PBE0-D3(BJ) gives the gas-phase reaction TeI2 + H2O → TeI(OH) + HI (remark: not checked against measurements; the barrier from the reactants' complex may be much higher) an activation enthalpy at 298 K (one step, from separated reactants) of 132.5 kJ/mol and an activation entropy at 298 K and 1 bar (one step, from separated reactants) of -146 J/(mol K).
RPBE//r2SCAN+rVV10 gives the ligand transfer F* + SiCl4 → Cl* + SiFCl3, which hands Cl to a top Zn atom (originally bonded to 4 F and 1 O; already with 1 Cl in place of as many F) on fluorinated (101̄0)-oriented wurtzite ZnO, fluorine areal density 11.9×10¹⁴ cm⁻² (surface unit cell of 1.34 nm²) (remark: not checked against measurements; the surface is metastable, as it has a lower form) an adsorption energy before reaction (negative if bound) of 0.46 eV, a reaction energy (from the separated reactants to the separated products) of -0.77 eV, a reaction energy (from the separated reactants to the adsorbed products, before desorption) of -0.35 eV and a desorption energy of the gaseous product of -0.41 eV.
PBE0-D3(BJ)//ωB97X-D3(BJ) predicts that dissociative ionization of gas-phase SbO(OH)₂ by electron impact to give Sb(OH)₂⁺ + O + 2e⁻ (remark: not checked against measurements) has a thermochemical threshold energy at 0 K of 10.66 eV.
LAK ΔSCF on r2SCAN geometries gives an O atom (neighbours Zn at 1.92 Å (which has 4 O), Zn at 2.08 Å (4 O), In at 2.16 Å (5 O), In at 2.28 Å (5 O); 3.24 Å from the defect) at an O vacancy (charge +2; the missing O was bonded to 1 In, 1 Ga and 1 Zn; nearest metals In at 2.6 Å, Zn at 2.7 Å, Zn at 2.8 Å, Ga at 2.9 Å and In at 3.1 Å) in amorphous InGaZnO4 (cooled at 270 K/ps) (remark: not checked against measurements; a learned potential made the glass; includes a lasting rearrangement of the glass; without the cell's charged background, about 0.2 eV higher per unit of positive charge) a core-level O 1s binding-energy shift (relative to its element's mean in the defect-free film) of 0.19 eV.
PBEsol ΔSCF on r2SCAN+rVV10 geometries predicts that a surface Si atom (bonded to 3 O, and to Cl of the adsorbate; 1.5 Å below the adsorbate-free surface's top heavy atom) beside reacted Si(nPr)Cl3 (split into C3H7Cl2Si (on O) and Cl (on Si)) on dried non-crystalline SiO₂ with strained, surface-exposed Si and free OH at an areal density of 1.4 nm⁻² (surface coverage 0.69 nm⁻²) (remark: its lab check passed, but had no case like this; one small patch, and a learned potential made the glass; the surface is metastable, as it has a lower form; other products may be lower) has a core-level Si 2p3/2 binding energy (from the vacuum level of the adsorbate-free surface, calibrated to one measured line) of 108.92 eV and a core-level Si 2p3/2 binding-energy shift (relative to the substrate's own line) of 0.35 eV.
PBEsol ΔSCF on r2SCAN geometries gives As on C's site next to O on C's site in C (space group Fd-3m) (charge +1, atom: As with 1 O at 1.77 Å and 4 C at 1.78 to 2.20 Å, part of the defect) (remark: such values missed their lab check) a core-level As 3d binding-energy shift (relative to As on C's site at charge +1) of -0.22 eV.
DD-r2SCAN gives the Zn_Si-Bi_Si complex in diamond cubic Si (M_tot = 1 μ_B at q = 0, M_tot = 0 μ_B at q = -1) a transition level above valence band (0/-1) of 0.29 eV and a transition level below conduction band (0/-1) of 0.86 eV.
transition-state theory with Eckart tunneling on ωB97M-V//ωB97X-D3(BJ) gives the gas-phase reaction Si(CH3)3(OCH3) + Si(OOH)(OSiH3)3 → Si(CH3)3(OOSi(OSiH3)3) + CH3OH (second reactant: a molecular model of a hydroperoxide; surface modeled: silica) (remark: not checked against measurements) a log10 of the rate constant in cm³ molecule⁻¹ s⁻¹ (100 °C, high-pressure limit) of -29.2, a log10 of the rate constant in cm³ molecule⁻¹ s⁻¹ (200 °C, high-pressure limit) of -26.8, a log10 of the rate constant in cm³ molecule⁻¹ s⁻¹ (300 °C, high-pressure limit) of -25.2 and a log10 of the rate constant in cm³ molecule⁻¹ s⁻¹ (400 °C, high-pressure limit) of -24.1.
HSE06 on r2SCAN geometries predicts that an O atom (bonded to 2 In and 1 Ga; 2.78 Å from the defect) at an O vacancy (charge +2; the missing O was bonded to 4 In; nearest metals In at 2.3 Å, In at 2.3 Å, In at 2.5 Å, In at 3.0 Å and In at 3.2 Å) in amorphous ternary oxide containing indium and gallium in a mole ratio of 3 to 1 (remark: such values missed their lab check; a learned potential made the glass; includes a lasting rearrangement of the glass) has a quadrupole coupling C_Q of ¹⁷O of 5.64 MHz.
harmonic transition-state theory on rev-vdW-DF2 predicts that the elementary step Al(CH₃)₃I* + TiI₃* → Al(CH₃)₂I* + Ti(CH₃)I₃* on Al-terminated Al₃Ti(110) (remark: this method missed its lab check on barriers; only an estimate, as no saddle converged) has a log10 of the forward rate constant in s⁻¹ (200 °C, per site at unit coverages) of 7.3, a log10 of the forward rate constant in s⁻¹ (300 °C, per site at unit coverages) of 8.2 and a log10 of the forward rate constant in s⁻¹ (400 °C, per site at unit coverages) of 8.8.
r2SCAN + Landauer transport predicts that Mn at the Σ5 [001] symmetric tilt grain boundary with (210) boundary plane in fcc Cu (replacing Cu, 7.0 solute atoms per nm²) (remark: this method missed its lab check on pure metals' clean boundaries; what a magnetic solute adds depends strongly on the functional; may not be converged) has a specific resistance added to the clean boundary's of 0.158 fΩ m², a specific resistance of 0.300 fΩ m², a mean electron reflection probability of 25.7 % and a Landauer conductance per area of 0.8590 ×10¹⁵ S/m².
harmonic transition-state theory on RPBE//rev-vdW-DF2 predicts that CH₂NCH(ads) → CH₂NC(ads) + H(ads) on NiSi(111) with mixed Ni/Si termination has a log10 of the forward rate constant in s⁻¹ (200 °C) of 2.3, a log10 of the forward rate constant in s⁻¹ (300 °C) of 4.3, a log10 of the forward rate constant in s⁻¹ (400 °C) of 5.7 and a log10 of the backward rate constant in s⁻¹ (300 °C, per site at unit coverages) of 4.5.